one added water molecule (whole or as two hydroxyls) in amorphous InGaZnO4 (at a site beside a void where it rests at charge 0 as two hydroxyls, with O bonded to Ga at 1.83 Å, Zn at 1.92 Å, and O bonded to Ga at 1.91 Å, In at 2.11 Å) was studied in r2SCAN meta-GGA (remark: a learned potential made the glass; not checked against measurements, and a related check on crystals missed; one site in one model; includes a lasting rearrangement of the glass), where its E(2 OH) − E(intact molecule) equals -0.57 eV.